Calculated properties

compound	system	functional	calculated band gap Eg [eV]
Mo1 Ta3 W2	(100)-oriented slab, thickness: approx. 8 Å, indexing: ordered cell, substitution: Co for outermost W	HSE	0.00